First-principles data

When the band of the bend of OH bonded to Ru and Si (one mode per cell) at the reacting site after the step O-H* + RuCp2 → O-Ru(C5H5)* + CpH on α-cristobalite SiO2(101) with 4.9 single silanols per nm² (1.6 nm² cell) is calculated with r2SCAN+rVV10 (remark: such values missed their lab check in r2SCAN+rVV10; the product may have lower forms), the harmonic frequency is 973 cm⁻¹.
When the band of the Ge-Si stretch of SiH3 bonded to Ge (mixed with the motion of the slab's own bonds; one mode per cell) at the reacting site after the step Si2H6(g) → SiH3* + SiH3* (at the two atoms of one dimer (bare Si and bare Ge)) on otherwise H-covered Si(001)-2×1 (2.4 nm² cell) is calculated with r2SCAN+rVV10 (remark: the product may have lower forms), the harmonic frequency is 352 cm⁻¹ and the harmonic freq. (deuterated, H → D) is 338 cm⁻¹.